First-principles data

* platinum dioxide [R-3m]: optPBE-vdW atomic volume 12.7 Å3/atom
* Bi2 Hg1 Sn1 [I-42d]: r2SCAN atomic volume 38.5 Å3/atom
* Al2 C1 La6 O1 [Fm-3m]: r2SCAN density of states within about 0.4 eV of the Fermi energy 0.517 states/eV per atom, polycrystalline shear modulus in the Voigt-Reuss-Hill approximation 42.45 GPa, Young's modulus (Voigt–Reuss–Hill average) 104.6 GPa, maximum phonon frequency at Γ (simulation cell) 389.5 cm^-1, isotropic Poisson ratio (VRH) 0.232, longitudinal acoustic velocity (polycrystalline average) 4.642 km/s
* ordered Mg₀.₈Zn₀.₂S₀.₄Se₀.₆ [Imm2], -0.75% biaxial strain in the (001) plane: PET-MAD-S 1.6 (machine-learned potential) strain energy Es 0.453 meV/atom, ⟨σ∥⟩ (tension positive) -0.416 GPa